DFT results

ωB97M-V//r2SCAN+rVV10 run on hydroxylated monoclinic ZrO₂(1̄11) with 2.3 terminal OH, 2.3 bridging OH and 2.3 H₂O per nm², reaction O-H* + Ti(OiPr)4 → O-Ti(OiPr)3* + iPrOH (first ligand exchange), 1.33 nm² cell (remark: r2SCAN+rVV10 missed its lab check on barriers; the path ends above the lowest product, and the step's own rise may be far lower) finished: maximum uphill energy along the full pathway through desorption, from any state to any later one = 1.72 eV
RPBE//r2SCAN+rVV10 run on Ta(110) at a terrace loading of 0.8 Cl/nm², etch step *TaCl + *Cl → TaCl2(g) (the Ta is an adatom, and takes Cl from the terrace), 1.23 nm² cell (remark: not checked against measurements; a higher saddle may lie on the way; its electronic state is in doubt; the open-shell product is less sure) finished: effective activation energy Ea,eff (largest uphill climb from any state to a later one, desorption included) = 4.27 eV
BEEF-vdW on rescaled rev-vdW-DF2 geometries run on inward hopping of H atoms at the NiSi(010) surface with Ni/Si termination, axes b < a < c, the most weakly bound atom of an adsorbed layer of 10.4 H atoms/nm² (6 per cell), with the others left on the surface, from its most stable site on the surface to that up to 2.15 Å deep (remark: not checked against measurements) finished: overall activation barrier Ea (not ZPE-corrected) = 1.08 eV
r2SCAN+rVV10 run on Si(100)-(2×1), with one H on each dimer atom, reaction Si-H* + SiH2(NMe2)2 → Si-SiH2(NMe2)* + HNMe2 (ligand exchange on a hydrogen-ended surface), 1.18 nm² cell (remark: not checked against measurements; a higher saddle may lie on the way; includes a rearrangement after desorption) finished: maximum rise in energy from any state to a later one on the full reaction and desorption profile = 1.01 eV
BEEF-vdW on rescaled rev-vdW-DF2 geometries run on outward diffusion of O at the Si-terminated ZrSi2(021) surface, axes c < a < b, the most weakly bound atom of an adsorbed layer of 4.9 O atoms/nm² (3 per cell), with the others left on the surface, from its most stable site up to 2.58 Å deep to that on the surface (remark: not checked against measurements) finished: overall activation barrier Ea (not ZPE-corrected) = 0.73 eV
rev-vdW-DF2//r2SCAN+rVV10 run on α-cristobalite SiO₂(101) surface with 4.9 single silanol groups/nm², reaction O-SiH2I* + O → O-SiHI* + OH (hydrogen abstraction by a radical; following O-H* + SiH2I2 → O-SiH2I* + HI; the grafted Si is bonded to one O of the surface), 1.63 nm² cell (remark: not checked against measurements; a spin crossing wasn't calculated; a structure isn't fully relaxed; no saddle was found) finished: maximum rise in energy from any state to a later one on the full reaction and desorption profile = 0.60 eV
BEEF-vdW on rescaled rev-vdW-DF2 geometries run on inward diffusion of N at the Si-terminated C49-TiSi2(021) surface, axes a < c < b, 1.2 N atoms/nm², from its most stable site up to 2.37 Å deep to that 2.37 to 4.73 Å deep (remark: not checked against measurements; the real surface would probably be partly covered by its own adatoms) finished: overall activation barrier Ea (not ZPE-corrected) = 1.54 eV
RPBE//r2SCAN+rVV10 run on (112̄0) surface of α-AlF₃, ligand transfer F* + SiCl2(CH3)2 → Cl* + SiFCl(CH3)2, which hands Cl to a top Al atom (originally bonded to 5 F), 1.39 nm² cell (remark: r2SCAN+rVV10 missed its lab check on barriers; a more strongly bound state lies off this path) finished: effective activation energy Ea,eff (largest uphill climb from any state to a later one, desorption included) = 0.71 eV